Relaxed structures from a DFT study of a Ge vacancy near the interface of SiO2 on Si0.75Ge0.25(110) strained to Si

They can include metastable forms and reference structures, such as a clean host or a free molecule. Learned potentials proposed many of the starting structures, and made any amorphous part.

A periodic cell (Ge23H6O73Si128), relaxed in HSE06:
230
Lattice="10.8886 0 0 0 11.5491 0 -0.1192 0.8476 31.2664" pbc="T T T"
Si 1.505 4.068 0.569
Si 1.511 0.316 0.651
Si 7.931 2.16 0.684
Si 2.843 6.022 0.701
Si 7.956 6.078 0.658
Si 1.461 7.897 0.653
Si 2.906 2.194 0.827
Si 2.728 9.871 0.751
Si 8.065 9.941 0.805
Si 6.622 0.218 0.886
Si 6.678 4.131 0.868
Si 6.702 8.035 0.861
Si -0.009 0.283 2.522
Si 9.483 2.182 2.502
Si 0.002 4.101 2.475
Si 9.481 6.006 2.483
Ge 0.001 7.934 2.575
Si 9.521 9.908 2.632
Si 4.005 6.034 2.738
Si 3.975 9.891 2.742
Si 5.34 0.228 2.82
Si 4.048 2.163 2.833
Ge 5.39 4.114 2.838
Ge 5.379 7.98 2.816
Si 8.137 2.167 4.501
Si 1.265 4.136 4.512
Si 8.18 6.02 4.502
Si 1.213 0.242 4.566
Si 2.647 6.023 4.63
Si 1.277 7.919 4.626
Ge 8.162 9.875 4.621
Si 6.764 0.262 4.657
Ge 2.59 2.171 4.676
Si 6.838 4.107 4.687
Si 6.799 7.917 4.701
Ge 2.623 9.877 4.679
Si 10.817 0.206 6.53
Ge 9.439 2.134 6.514
Ge 10.841 4.117 6.518
Si 4.05 6.008 6.537
Si 9.473 6.058 6.46
Si 5.43 0.221 6.6
Ge 4.043 2.171 6.631
Si 5.441 4.108 6.576
Si 5.405 7.938 6.605
Si 10.835 7.949 6.562
Si 4.052 9.865 6.615
Si 9.481 9.853 6.603
Ge 8.09 6.022 8.4
Si 8.1 2.14 8.506
Si 1.288 4.061 8.519
Si 6.749 4.053 8.505
Ge 2.672 6.01 8.504
Si 1.294 7.96 8.496
Si 8.121 9.859 8.529
Ge 1.292 11.769 8.504
Si 6.76 11.77 8.531
Si 2.648 2.17 8.564
Si 6.72 7.97 8.559
Si 2.696 9.834 8.551
Ge 5.349 4.049 10.437
Si 4.05 6.036 10.448
Ge 9.506 6.015 10.363
Si 3.953 2.137 10.495
Si 9.435 2.122 10.454
Si 10.829 4.026 10.456
Si -0.025 7.978 10.451
Si 5.386 7.951 10.51
Si 3.99 9.814 10.527
Si 9.467 9.862 10.463
Ge 5.36 11.762 10.482
Si 10.831 11.771 10.498
Ge 7.977 5.971 12.241
Si 8.052 2.112 12.379
Si 1.296 4.038 12.389
Si 6.684 4.01 12.388
Ge 2.662 5.999 12.376
Si 1.306 7.961 12.398
Ge 8.095 9.863 12.437
Si 1.357 11.754 12.414
Si 2.682 2.151 12.468
Si 6.663 7.95 12.486
Si 2.696 9.828 12.513
Si 6.655 11.765 12.489
Si 9.421 5.998 14.055
Si 10.747 7.876 14.224
Ge 9.504 2.149 14.272
Si -0.049 4.119 14.305
Si 4.029 2.188 14.429
Si 5.457 4.073 14.382
Ge 4.014 6.004 14.41
Si 9.476 9.825 14.391
Ge 0.036 11.738 14.397
Si 5.27 11.734 14.446
Si 5.402 7.946 14.515
Si 3.881 9.768 14.605
Si 6.978 4.174 16.201
Ge 8.453 6.147 16.185
Ge 8.198 2.123 16.295
Si 1.249 4.084 16.303
Si 2.525 5.998 16.298
Si 0.329 6.987 16.331
Si 8.11 9.889 16.296
Si 6.726 11.775 16.28
Si 2.752 2.237 16.412
Si 1.386 11.892 16.395
Si 6.795 7.961 16.472
Si 2.501 9.859 16.718
Si 0.623 8.62 17.871
Si 5.658 4.264 18.098
Si 4.02 5.989 18.141
Si 9.567 10.011 18.11
Si 9.594 2.167 18.263
Si 4.297 2.306 18.272
Si 10.806 4.122 18.285
Si 5.498 11.806 18.275
Si 0.022 11.856 18.288
Si 5.289 7.947 18.41
Si 4.005 10.015 18.532
O 9.411 4.959 18.725
O 6.761 4.529 19.323
H 3.464 2.389 19.508
O 8.538 2.583 19.48
O 0.984 4.37 19.503
O 8.714 10.024 19.54
O 6.6 11.661 19.489
O 3.277 5.692 19.572
O 0.945 11.654 19.638
Si 8.299 4.186 19.678
O 6.077 7.603 19.835
O 3.155 10.263 19.943
Si 0.475 7.998 20.154
H 9.914 7.778 20.325
Si 1.953 5.315 20.392
Si 7.587 10.789 20.416
Si 1.745 10.676 20.648
O 1.207 6.69 20.77
O 0.92 9.322 20.991
O 8.642 4.572 21.183
O 6.773 9.666 21.239
Si 6.157 8.178 21.337
O 8.215 11.821 21.49
O 2.377 4.537 21.731
O 4.689 8.287 22.019
O 1.849 11.437 22.057
O 7.028 7.237 22.338
O 4.897 3.946 22.421
O 3.034 2.097 22.551
Si 3.315 3.681 22.701
O 6.665 2.052 22.805
Si 8.812 4.748 22.76
Si 7.727 0.844 22.921
O 9.275 6.282 23.056
Si 2.035 1.009 23.201
O 9.925 3.749 23.349
Si 6.107 3.45 23.391
O 7.361 4.467 23.445
Si 8.137 7.337 23.532
Si 4.482 8.402 23.62
O 0.675 1.745 23.663
O 8.435 8.934 23.693
O 6.989 11.215 23.713
O 9.012 1.311 23.755
O 3.267 9.385 23.968
Si 10.163 2.359 24.145
O 4.111 6.934 24.204
H 0.44 9.627 24.213
O 2.996 4.037 24.252
O 5.853 8.967 24.284
Si 7.238 9.795 24.409
O 2.645 11.83 24.513
O 5.45 3.327 24.882
O 0.871 9.891 25.025
Si 2.436 10.298 25.015
O 7.833 6.88 25.07
Si 4.017 3.807 25.497
O 10.073 2.609 25.744
Si 3.635 6.703 25.74
O 2.032 6.897 25.881
O 7.614 10.073 25.95
O 4.118 5.242 26.241
O 10.294 7.124 26.152
Si 8.805 6.497 26.314
O 8.993 4.895 26.356
H 6.513 0.757 26.521
O 3.431 2.693 26.498
O 2.968 10.084 26.529
O 4.377 7.846 26.59
Si 0.82 7.069 26.934
Si 9.453 3.473 26.962
Si 6.769 10.956 27.025
Si 4.11 9.259 27.324
O 5.398 10.193 27.316
O 8.162 2.803 27.684
O 8.13 7.068 27.663
O 1.454 1.355 27.779
O 1.029 8.373 27.848
Si 2.735 2.331 27.905
O 0.88 5.854 27.977
O 10.527 3.63 28.161
O 7.556 11.018 28.428
O 2.234 3.699 28.614
O 9.949 12.096 28.587
O 9.725 9.505 28.725
O 3.791 1.541 28.844
Si 0.837 4.492 28.807
O 3.841 8.839 28.868
Si 7.493 3.37 29.047
O 7.435 4.966 28.965
Si 7.436 6.563 29.024
Si 0.402 9.235 29.04
Si 0.631 12.169 28.96
O 5.916 7.118 29.118
O 1.18 10.654 29.116
Si 8.99 10.894 29.106
O 5.967 2.879 29.151
Si 4.759 7.961 29.879
Si 4.816 2.1 29.955
O 8.314 7.005 30.325
O 0.764 1.36 30.395
O 8.338 2.928 30.368
O 0.599 4.796 30.378
O 0.523 8.551 30.498
O 3.783 6.958 30.694
O 8.859 10.951 30.712
O 5.505 0.929 30.826
O 3.981 3.066 30.945
O 5.505 8.982 30.882
H 3.574 10.74 30.896
H 5.588 5.012 31.016

A periodic cell (Ge23H6O73Si128), relaxed in HSE06:
230
Lattice="10.8886 0 0 0 11.5491 0 -0.1192 0.8476 31.2664" pbc="T T T"
Si 1.508 4.066 0.56
Si 1.517 0.305 0.66
Si 7.947 2.148 0.654
Si 2.859 6.015 0.686
Si 7.97 6.069 0.656
Si 1.474 7.887 0.666
Si 2.742 9.861 0.749
Si 2.912 2.188 0.811
Si 8.068 9.926 0.812
Si 6.629 0.209 0.856
Si 6.698 4.118 0.859
Si 6.712 8.02 0.868
Si 0.011 0.265 2.532
Si 9.503 2.163 2.481
Si 0.022 4.083 2.473
Si 9.502 5.989 2.485
Ge 0.019 7.919 2.584
Si 9.539 9.892 2.632
Si 4.035 6.011 2.717
Si 4.002 9.873 2.734
Si 5.364 0.212 2.803
Si 4.068 2.147 2.815
Ge 5.42 4.092 2.834
Ge 5.404 7.959 2.825
Si 8.173 2.139 4.488
Si 1.296 4.109 4.503
Si 8.218 5.993 4.517
Si 1.247 0.217 4.567
Si 6.796 0.236 4.643
Si 2.678 5.997 4.607
Si 1.31 7.894 4.625
Ge 8.199 9.852 4.629
Ge 2.624 2.147 4.667
Si 6.875 4.078 4.681
Si 6.838 7.892 4.702
Ge 2.657 9.852 4.674
Ge 9.485 2.097 6.499
Ge 0.001 4.079 6.516
Si 4.094 5.975 6.502
Si 9.52 6.023 6.482
Si -0.017 11.725 6.539
Si 5.472 0.186 6.59
Ge 4.088 2.138 6.616
Si 5.483 4.076 6.567
Si -0.005 7.915 6.571
Si 5.446 7.906 6.599
Si 4.093 9.831 6.605
Si 9.532 9.822 6.61
Ge 8.136 5.983 8.429
Si 8.143 2.099 8.484
Si 1.352 4.016 8.511
Si 6.801 4.012 8.49
Ge 2.734 5.968 8.468
Si 1.356 7.916 8.5
Si 6.768 7.934 8.55
Si 8.172 9.817 8.535
Ge 1.359 11.736 8.511
Si 6.81 11.725 8.518
Si 2.733 2.131 8.573
Si 2.755 9.793 8.551
Si 9.476 2.079 10.428
Si -0.016 3.981 10.43
Si 4.134 5.989 10.39
Ge 9.55 5.972 10.405
Si 4.059 2.09 10.505
Ge 5.455 4.023 10.452
Si 0.029 7.921 10.45
Si 5.466 7.906 10.513
Si 4.05 9.763 10.528
Si 9.534 9.803 10.466
Si -0.023 11.729 10.482
Ge 5.458 11.684 10.501
Si 1.339 4.005 12.349
Ge 2.726 5.957 12.277
Si 2.702 2.092 12.414
Si 8.094 2.056 12.354
Si 6.8 4.007 12.415
Ge 8.152 5.977 12.399
Si 1.348 7.888 12.406
Si 1.366 11.709 12.4
Si 6.756 7.923 12.499
Ge 8.296 9.737 12.526
Si 2.705 9.788 12.478
Si 6.792 11.649 12.505
Ge 9.51 2.069 14.249
Si 4.085 2.089 14.317
Si -0.002 3.994 14.277
Si 5.431 4.01 14.31
Ge 4.084 5.997 14.29
Si 9.61 5.961 14.282
Si 5.391 7.978 14.449
Ge 0.055 11.668 14.406
Si 5.334 11.659 14.397
Si 0.337 7.633 14.519
Si 9.733 9.608 14.533
Si 3.84 9.754 14.573
Si 2.397 6.231 15.943
Si 1.486 4.085 16.086
Si 6.801 4.107 16.187
Ge 8.153 6.08 16.159
Si 6.775 11.749 16.239
Ge 8.18 2.15 16.254
Si 2.847 2.168 16.287
Si 8.15 9.847 16.284
Si 6.702 8.002 16.421
Si 1.322 11.899 16.426
Si 2.336 9.766 16.685
Si 3.83 6.143 17.942
Si 9.755 6.146 17.899
Si 0.23 4.252 18.001
Si 0.195 8.305 18.009
Si 5.431 4.3 18.059
Si 4.224 2.274 18.211
Si 9.61 2.477 18.164
Si 9.479 10.057 18.176
Si 5.45 11.801 18.177
Si 10.807 11.975 18.332
Si 5.214 7.994 18.36
Si 3.903 10.026 18.444
O 8.825 5.803 19.247
O 8.543 3.06 19.276
H 3.309 2.256 19.39
O 6.426 4.605 19.354
O 3.061 5.968 19.383
O 1.02 4.342 19.462
O 6.441 11.655 19.48
O 8.586 10.084 19.569
O 0.847 11.694 19.665
Si 7.99 4.505 19.778
O 5.952 7.654 19.813
O 3.129 10.376 19.866
Si 1.902 5.388 20.336
Si 0.35 8.037 20.348
Si 7.448 10.833 20.431
Si 1.737 10.743 20.633
H 9.837 7.972 20.803
O 1.038 6.647 20.855
O 1.025 9.348 21.026
Si 6.054 8.205 21.327
O 6.668 9.696 21.266
O 8.195 4.457 21.356
O 8.069 11.909 21.462
O 2.508 4.623 21.614
O 4.591 8.312 22.021
O 1.905 11.532 22.015
O 6.931 7.254 22.324
O 4.932 4.031 22.5
O 3.047 2.188 22.551
Si 3.336 3.772 22.683
Si 8.681 4.729 22.848
Si 7.686 0.885 22.942
O 6.627 2.095 22.91
O 9.175 6.271 23.03
Si 2.054 1.079 23.181
O 9.881 3.761 23.304
Si 6.071 3.478 23.52
Si 8.062 7.354 23.502
O 0.685 1.805 23.638
Si 4.414 8.435 23.624
O 8.372 8.947 23.647
O 9.022 1.31 23.714
O 7.337 4.462 23.732
O 6.969 11.244 23.734
O 3.188 9.394 24.001
Si 10.155 2.378 24.109
O 2.939 4.136 24.221
O 4.075 6.96 24.214
O 5.792 9.008 24.268
Si 7.195 9.807 24.394
O 2.67 11.896 24.495
H 0.397 9.312 24.841
O 0.797 10.178 24.915
O 5.335 3.313 24.963
Si 2.396 10.38 25.011
O 7.811 6.934 25.067
Si 3.901 3.851 25.504
O 10.055 2.644 25.709
Si 3.589 6.743 25.744
O 1.983 6.955 25.867
O 7.591 10.048 25.939
O 10.278 7.2 26.156
O 9.021 4.949 26.344
O 4.028 5.276 26.266
Si 8.789 6.545 26.3
H 6.587 0.773 26.531
O 3.266 2.741 26.478
O 2.921 10.12 26.528
O 4.333 7.882 26.597
Si 9.444 3.506 26.931
Si 0.797 7.08 26.952
Si 6.769 10.954 27.014
Si 4.08 9.307 27.314
O 5.357 10.255 27.263
O 8.144 2.841 27.641
O 8.119 7.094 27.66
O 1.41 1.353 27.813
Si 2.679 2.342 27.918
O 1.033 8.374 27.873
O 0.856 5.846 27.965
O 10.504 3.636 28.15
O 7.534 10.956 28.434
O 9.914 12.076 28.598
O 2.196 3.695 28.67
O 9.721 9.479 28.728
O 3.786 1.561 28.807
Si 0.801 4.496 28.819
O 3.855 8.895 28.869
Si 7.486 3.386 29.019
O 7.423 4.983 28.954
Si 7.429 6.58 29.018
Si 0.591 12.162 28.988
O 5.963 2.887 29.125
O 5.913 7.144 29.106
Si 0.395 9.228 29.067
O 1.157 10.653 29.148
Si 8.97 10.86 29.11
Si 4.816 2.101 29.926
Si 4.757 7.986 29.868
O 8.339 2.931 30.332
O 8.314 7.009 30.319
O 0.722 1.349 30.425
O 0.561 4.819 30.386
O 0.519 8.538 30.519
O 3.771 6.972 30.658
O 8.857 10.916 30.715
O 5.513 0.928 30.792
O 3.985 3.056 30.929
O 5.505 8.978 30.898
H 3.58 10.733 30.887
H 5.598 5.009 31.015

A periodic cell (Ge23H6O73Si128, charge -1, net moment 1 μB), relaxed in HSE06:
230
Lattice="10.8886 0 0 0 11.5491 0 -0.1192 0.8476 31.2664" pbc="T T T"
Si 1.509 4.088 0.555
Si 7.977 6.08 0.639
Si 1.514 0.318 0.663
Si 7.95 2.159 0.654
Si 2.865 6.031 0.692
Si 1.478 7.9 0.67
Si 2.745 9.877 0.743
Si 2.911 2.205 0.802
Si 8.067 9.936 0.82
Si 6.631 0.222 0.861
Si 6.703 4.132 0.857
Si 6.715 8.028 0.861
Si 0.018 0.291 2.537
Si 9.51 2.189 2.478
Si 0.03 4.11 2.471
Si 9.507 6.013 2.477
Ge 0.025 7.943 2.587
Si 9.546 9.917 2.634
Si 4.043 6.032 2.721
Si 4.01 9.895 2.725
Si 5.368 0.238 2.804
Si 4.069 2.172 2.809
Ge 5.429 4.114 2.835
Ge 5.412 7.98 2.821
Si 8.184 2.174 4.487
Si 1.304 4.143 4.503
Si 8.23 6.025 4.517
Si 1.258 0.251 4.568
Si 6.806 0.272 4.64
Si 2.688 6.029 4.611
Si 1.318 7.926 4.628
Ge 8.21 9.886 4.632
Ge 2.635 2.182 4.669
Si 6.885 4.112 4.683
Si 6.85 7.925 4.697
Ge 2.668 9.884 4.666
Si -0.003 0.218 6.54
Ge 9.498 2.14 6.498
Ge 0.016 4.122 6.519
Si 4.108 6.018 6.505
Si 9.531 6.064 6.488
Si 5.488 0.229 6.588
Ge 4.104 2.181 6.616
Si 5.498 4.12 6.573
Si 5.462 7.947 6.595
Si 0.008 7.955 6.577
Si 4.108 9.873 6.592
Si 9.545 9.863 6.613
Ge 8.157 6.034 8.446
Ge 1.376 0.237 8.51
Si 8.158 2.152 8.482
Si 1.377 4.07 8.509
Si 6.815 4.066 8.5
Ge 2.756 6.022 8.475
Si 1.372 7.965 8.508
Si 6.782 7.98 8.547
Si 2.773 9.842 8.534
Si 8.186 9.865 8.538
Si 6.826 11.776 8.516
Si 2.752 2.182 8.574
Si 9.509 2.153 10.414
Si 0.015 4.047 10.427
Si 4.143 6.045 10.407
Ge 9.575 6.032 10.428
Si 4.078 2.149 10.508
Ge 5.474 4.086 10.468
Si 0.057 7.983 10.469
Si 5.483 7.959 10.509
Si 4.07 9.82 10.503
Si 9.55 9.856 10.468
Ge 5.48 11.745 10.501
Si -0.011 11.786 10.476
Si 8.139 2.152 12.335
Ge 2.73 6.021 12.295
Si 2.71 2.15 12.411
Si 1.349 4.066 12.361
Si 6.813 4.084 12.441
Ge 8.191 6.043 12.437
Si 1.356 7.953 12.443
Si 2.732 9.854 12.441
Si 1.376 11.765 12.39
Si 6.784 7.972 12.486
Ge 8.322 9.793 12.534
Si 6.866 11.748 12.472
Ge 9.521 2.132 14.252
Si 4.082 2.165 14.319
Si 0 4.063 14.29
Si 5.407 4.093 14.323
Si 9.628 6.035 14.349
Ge 4.041 6.079 14.336
Si 5.439 11.797 14.346
Si 5.416 8.025 14.416
Si 4.016 9.914 14.432
Ge 0.054 11.717 14.391
Si 0.388 7.707 14.597
Si 9.748 9.651 14.554
Si 2.328 6.362 15.993
Si 1.426 4.194 16.135
Si 6.76 4.132 16.212
Ge 8.139 6.076 16.221
Si 6.803 11.778 16.249
Ge 8.176 2.192 16.256
Si 2.782 2.254 16.262
Si 8.161 9.858 16.303
Si 6.704 8.018 16.394
Si 2.654 9.978 16.399
Si 1.343 11.931 16.386
Si 3.781 6.177 17.977
Si 0.142 4.261 18.064
Si 5.345 4.269 18.077
Si 9.582 6.106 18.096
Si 4.152 2.256 18.174
Si 9.603 2.404 18.178
Si 0.009 8.056 18.152
Si 9.462 9.913 18.231
Si 5.457 11.83 18.186
Si 5.213 8.002 18.321
Si 10.789 11.861 18.292
Si 3.949 10.04 18.372
O 8.488 2.911 19.297
H 3.249 2.226 19.362
O 6.296 4.407 19.434
O 8.621 5.653 19.38
O 3.012 6.025 19.422
O 1.007 4.34 19.489
O 6.428 11.748 19.517
O 8.527 10.114 19.589
O 0.815 11.666 19.654
Si 7.861 4.306 19.847
O 5.966 7.665 19.773
O 3.08 10.331 19.756
Si 1.867 5.397 20.368
Si 7.403 10.863 20.445
Si 0.213 7.966 20.462
Si 1.715 10.681 20.572
O 0.979 6.597 20.969
O 1.006 9.301 21.002
H 9.832 7.982 21.218
Si 6.055 8.198 21.288
O 6.597 9.72 21.259
O 8.069 4.217 21.432
O 8.044 11.89 21.52
O 2.527 4.604 21.612
O 4.598 8.244 22.006
O 1.917 11.468 21.97
O 6.953 7.242 22.265
O 3.01 2.158 22.54
O 4.923 3.975 22.548
Si 3.319 3.738 22.686
Si 8.629 4.611 22.871
Si 7.655 0.823 23.006
O 6.576 2.011 23.01
O 9.132 6.152 22.986
Si 2.038 1.018 23.137
O 9.858 3.676 23.323
Si 8.075 7.291 23.45
O 0.648 1.699 23.618
Si 6.042 3.415 23.582
Si 4.438 8.368 23.606
O 8.403 8.884 23.625
O 8.986 1.239 23.8
O 7.318 4.38 23.816
O 6.96 11.157 23.778
O 3.246 9.366 23.985
Si 10.144 2.304 24.132
O 2.907 4.094 24.226
O 4.067 6.907 24.212
H 0.422 9.654 24.172
O 5.825 8.899 24.262
Si 7.219 9.711 24.399
O 2.645 11.834 24.456
O 5.292 3.27 25.02
O 7.815 6.885 25.024
O 0.84 9.93 24.988
Si 2.411 10.317 24.988
Si 3.854 3.823 25.519
O 10.085 2.604 25.732
Si 3.567 6.715 25.74
O 1.967 6.939 25.849
O 7.613 9.94 25.949
O 10.255 7.168 26.157
O 9.012 4.913 26.331
O 3.986 5.25 26.279
Si 8.774 6.509 26.274
O 3.208 2.721 26.492
O 2.914 10.112 26.519
H 6.66 12.254 26.487
O 4.311 7.857 26.593
Si 9.45 3.483 26.932
Si 0.781 7.084 26.928
Si 6.793 10.887 26.989
O 5.356 10.233 27.216
Si 4.074 9.292 27.295
O 8.148 2.819 27.644
O 8.085 7.062 27.626
O 1.383 1.343 27.836
Si 2.65 2.332 27.941
O 0.861 5.844 27.946
O 1.029 8.362 27.873
O 10.493 3.64 28.163
O 7.522 10.898 28.43
O 9.893 12.05 28.597
O 2.179 3.686 28.697
O 9.714 9.45 28.744
O 3.767 1.556 28.823
Si 0.793 4.51 28.818
O 3.862 8.904 28.859
Si 7.483 3.374 29.013
O 7.408 4.97 28.95
Si 7.418 6.567 29.001
Si 0.565 12.146 29.003
O 5.96 2.87 29.112
O 5.906 7.14 29.101
Si 0.392 9.21 29.068
Si 8.956 10.829 29.113
O 1.142 10.642 29.159
Si 4.811 2.099 29.927
Si 4.76 7.996 29.862
O 8.334 2.929 30.33
O 8.308 7.005 30.297
O 0.688 1.337 30.438
O 0.554 4.85 30.385
O 0.526 8.527 30.524
O 3.772 6.99 30.659
O 8.846 10.91 30.715
O 5.512 0.934 30.799
O 3.993 3.068 30.927
O 5.515 8.989 30.884
H 3.573 10.748 30.873
H 5.601 5.021 31.015

A periodic cell (Ge23H6O73Si128, charge -2), relaxed in HSE06:
230
Lattice="10.8886 0 0 0 11.5491 0 -0.1192 0.8476 31.2664" pbc="T T T"
Si 1.514 4.09 0.544
Si 7.992 6.085 0.634
Si 1.522 0.321 0.661
Si 7.964 2.166 0.655
Si 2.875 6.035 0.687
Si 1.485 7.903 0.68
Si 2.755 9.881 0.744
Si 2.921 2.21 0.799
Si 8.078 9.943 0.822
Si 6.644 0.23 0.872
Si 6.715 4.14 0.86
Si 6.727 8.034 0.858
Si 0.032 0.306 2.539
Si 9.523 2.205 2.479
Si 0.045 4.125 2.47
Si 9.518 6.027 2.48
Ge 0.041 7.955 2.603
Si 9.56 9.931 2.633
Si 4.051 6.044 2.72
Si 4.023 9.907 2.724
Si 5.379 0.254 2.81
Si 4.077 2.188 2.81
Ge 5.442 4.129 2.84
Ge 5.426 7.99 2.819
Si 8.2 2.196 4.492
Si 1.318 4.165 4.508
Si 8.247 6.046 4.527
Si 1.273 0.272 4.573
Si 6.821 0.293 4.645
Si 2.705 6.049 4.619
Si 1.332 7.945 4.649
Ge 8.227 9.907 4.635
Ge 2.651 2.204 4.676
Si 6.898 4.134 4.691
Si 6.864 7.944 4.698
Ge 2.683 9.904 4.667
Si 0.015 0.246 6.548
Ge 9.514 2.171 6.504
Ge 0.034 4.152 6.529
Si 4.121 6.047 6.519
Si 9.546 6.093 6.504
Si 5.506 0.256 6.595
Ge 4.123 2.211 6.626
Si 5.517 4.152 6.588
Si 0.027 7.981 6.607
Si 5.48 7.973 6.601
Si 4.126 9.899 6.591
Si 9.562 9.89 6.62
Ge 1.399 0.271 8.517
Si 6.849 0.263 8.522
Si 8.175 2.192 8.489
Si 1.393 4.107 8.523
Si 6.831 4.108 8.52
Ge 2.772 6.058 8.496
Ge 8.184 6.07 8.475
Si 2.794 9.872 8.532
Si 8.206 9.895 8.548
Si 2.772 2.223 8.586
Si 1.383 8 8.553
Si 6.8 8.01 8.556
Si 9.533 2.194 10.415
Si 0.034 4.091 10.445
Si 4.145 6.092 10.441
Si 4.102 2.203 10.521
Ge 5.501 4.147 10.5
Ge 9.598 6.08 10.47
Si 0.092 8.024 10.545
Si 5.505 7.991 10.521
Si 4.101 9.863 10.487
Si 9.57 9.888 10.48
Si 0.006 11.821 10.478
Ge 5.497 11.794 10.499
Si 8.152 2.196 12.327
Ge 2.733 6.079 12.341
Si 2.72 2.192 12.415
Si 1.365 4.113 12.385
Si 2.766 9.902 12.412
Si 1.39 11.804 12.392
Si 6.869 4.145 12.465
Ge 8.28 6.109 12.532
Si 6.808 7.997 12.5
Ge 8.322 9.838 12.534
Si 6.88 11.789 12.467
Si 1.376 8.028 12.558
Ge 9.526 2.224 14.244
Si 4.102 2.179 14.316
Si 5.438 4.104 14.326
Si 0.016 4.151 14.318
Si 5.445 11.81 14.329
Ge 4.071 6.075 14.367
Si 9.797 6.221 14.442
Si 5.409 8.05 14.407
Si 4.007 9.944 14.415
Ge 0.026 11.797 14.37
Si 9.755 9.716 14.537
Si 0.633 7.981 14.876
Si 2.378 6.25 16.057
Ge 8.179 2.198 16.248
Si 1.465 4.116 16.152
Si 6.788 4.145 16.216
Ge 8.164 6.098 16.21
Si 2.367 9.748 16.166
Si 6.785 11.79 16.245
Si 2.783 2.183 16.252
Si 8.148 9.883 16.273
Si 1.355 11.873 16.344
Si 6.709 8.025 16.377
Si 3.825 6.076 17.993
Si 0.15 4.242 18.059
Si 5.371 4.203 18.088
Si 9.563 6.073 18.113
Si 5.332 11.723 18.105
Si 4.146 2.204 18.157
Si 9.624 2.373 18.155
Si -0.037 8.025 18.151
Si 3.77 9.914 18.177
Si 9.435 9.9 18.209
Si 10.789 11.832 18.246
Si 5.185 7.958 18.268
H 3.24 2.213 19.346
O 8.512 2.83 19.305
O 8.617 5.575 19.397
O 0.999 4.332 19.499
O 6.306 4.301 19.465
O 3.056 5.968 19.452
O 6.231 11.543 19.485
O 8.485 10.125 19.558
O 2.982 10.232 19.62
O 0.776 11.66 19.644
O 5.942 7.679 19.744
Si 7.875 4.217 19.851
Si 1.872 5.383 20.369
Si 7.321 10.809 20.408
Si 0.195 7.949 20.451
Si 1.687 10.647 20.514
O 1 6.6 20.961
O 0.953 9.302 21.012
H 9.823 7.935 21.224
Si 6.043 8.152 21.271
O 6.631 9.652 21.309
O 8.088 4.125 21.442
O 7.917 11.911 21.443
O 2.497 4.591 21.641
O 1.975 11.447 21.904
O 4.585 8.2 21.996
O 6.927 7.178 22.257
O 3.01 2.145 22.549
O 4.91 3.977 22.569
Si 3.305 3.727 22.697
Si 8.641 4.565 22.864
Si 7.612 0.807 22.955
O 6.52 1.98 23.034
O 9.127 6.112 22.965
Si 2.043 0.976 23.092
O 9.89 3.663 23.336
Si 8.063 7.244 23.425
O 0.637 1.632 23.585
Si 6.032 3.403 23.59
Si 4.435 8.329 23.592
O 8.396 8.835 23.603
O 8.968 1.231 23.708
O 7.333 4.337 23.816
O 6.974 11.127 23.755
O 3.236 9.316 23.978
Si 10.14 2.259 24.097
O 2.897 4.073 24.244
O 4.076 6.872 24.218
O 5.818 8.875 24.248
H 0.42 9.605 24.158
Si 7.218 9.677 24.366
O 2.641 11.791 24.419
O 5.297 3.278 25.038
O 7.818 6.843 25.007
O 0.833 9.895 24.972
Si 2.404 10.282 24.966
Si 3.851 3.811 25.53
O 10.059 2.538 25.708
Si 3.568 6.7 25.744
O 1.97 6.938 25.851
O 7.614 9.906 25.92
O 10.257 7.145 26.148
O 9.032 4.881 26.316
O 3.97 5.235 26.299
Si 8.78 6.476 26.256
H 6.686 12.234 26.446
O 3.22 2.696 26.5
O 2.91 10.09 26.501
O 4.318 7.843 26.591
Si 9.458 3.443 26.909
Si 0.779 7.066 26.926
Si 6.805 10.867 26.952
O 5.356 10.234 27.182
Si 4.081 9.285 27.277
O 8.154 2.803 27.642
O 8.092 7.034 27.61
O 1.396 1.319 27.837
Si 2.66 2.309 27.948
O 0.864 5.817 27.932
O 1.019 8.336 27.884
O 10.513 3.604 28.134
O 7.529 10.882 28.396
O 9.899 12.035 28.586
O 2.186 3.665 28.699
O 9.711 9.436 28.749
O 3.776 1.538 28.834
Si 0.796 4.484 28.807
O 3.881 8.911 28.847
O 7.407 4.959 28.943
Si 7.49 3.364 29.009
Si 7.425 6.558 28.992
Si 0.569 12.129 29.003
O 5.968 2.857 29.107
O 5.916 7.14 29.092
Si 0.387 9.193 29.077
Si 8.954 10.821 29.101
O 1.142 10.623 29.157
Si 4.822 2.093 29.932
Si 4.774 8.002 29.853
O 8.343 2.929 30.327
O 8.317 6.998 30.285
O 0.691 1.325 30.434
O 0.555 4.834 30.372
O 0.521 8.524 30.538
O 3.781 7.003 30.653
O 8.831 10.918 30.699
O 5.526 0.933 30.807
O 4.005 3.07 30.924
O 5.535 8.996 30.872
H 3.574 10.75 30.866
H 5.615 5.028 31.015
